- a-SiO2 with 4.1 F atoms/nm², etch step (*O)2SiF2 + HF(g) → (*O)SiF3 + *OH (HF breaking the Si-O back bond; once the site has reacted with 1 HF), at the Si that starts bonded to F at 1.56, F at 1.57, O at 1.60 and O at 1.60 Å, whose 1.60 Å bond breaks, 1.45 nm² cell: r2SCAN+rVV10 (remark: not checked against measurements; one patch of a glass that a learned potential made; one site of one small amorphous model; the surface is metastable, as it has a lower form) reactant adsorption energy (negative if bound) -0.45 eV, E_rxn (product minus isolated reactants) -0.47 eV, relative energy of the product at the best site found (separated reactants as zero) -0.73 eV
- otherwise Cl-passivated Si(001)-(2 × 1) surface, reaction B(CH3)3(g) → B(CH3)2* + CH3* (dissociative adsorption) at the two atoms of one dimer (bare Si and bare Si), 2.36 nm² cell: HSE06-D3(BJ)//r2SCAN+rVV10 with a ωB97M-V cluster correction (remark: not checked against measurements) reactant adsorption energy (negative if bound) -0.46 eV, relative energy of the product (non-interacting reactants taken as zero) -2.30 eV
- beta-Si3N4 (0001) surface, 6.0 NH2/nm² + 6.0 NH/nm², reaction CoCp(CO)2 → Co(C5H5)(CO)* + CO (neutral ligand's displacement), 1.50 nm² cell: HSE06-D3(BJ)//r2SCAN+rVV10 with a ωB97M-V cluster correction (remark: not checked against measurements) adsorption energy before reaction (negative if bound) -0.57 eV, E_rxn (separated products vs. separated reactants) 0.35 eV, ΔE_rxn from the separated reactants to the adsorbed products, prior to desorption 0.21 eV, energy required to desorb the gaseous product 0.14 eV
- Br-terminated Ge(100)-(2×1) (one Br per dimer atom), etch step (*Ge)2(*GeBr)GeBr + HF(g) → (*Ge)2GeBrF + *GeHBr (HF breaking the Ge-Ge dimer bond), 1.28 nm² cell: r2SCAN+rVV10 (remark: not checked against measurements) reactant adsorption energy (negative if bound) -0.31 eV, E_rxn (product minus isolated reactants) 0.48 eV, relative energy of the product at the best site found (separated reactants as zero) 0.41 eV